formula & system & method & remark & I_IR per cell (E ⊥ surface) [km/mol] \\
\hline
alpha-cristobalite SiO₂ (101) surface carrying 4.9 × 10¹⁴ single silanols/cm² & band of the antisymmetric Hf-N stretch of N bonded to two C and Hf (mixed with the rock of CH3 bonded to N; symmetric N-C stretch of CH3 bonded to N; one mode per cell) at the reacting site after the step Mg-O-H* + Hf(NMe2)4 → Mg-O-Hf(NMe2)3* + HNMe2 (earlier: MgCp2 binds at O-H and loses Cp as CpH, then H2O replaces the grafted group's Cp with OH, releasing CpH), 1.6 nm² cell & GGA-PBEsol & not checked against measurements; the product may have lower forms & 1.0 \\